Computed values

Formula, Symmetry, System, Method, Phonon frequency (below which 10% of the heat is carried) [THz], Phonon frequency (below which 50% of the heat is carried) [THz], Phonon frequency (below which 90% of the heat is carried) [THz]
4H-SiC, P63mc, "4H polytype, 300 K, relaxation-time approximation", r2SCAN + Boltzmann transport (3- and 4-phonon and isotope scattering), 1.5, 4.9, 11